DFT results

Ge₄SSeTe₂ (C2/m, No. 12) | SCAN (remark: doubtful: the gap is so narrow that the bands may be crossed or inverted) | calculated energy gap 0.04 eV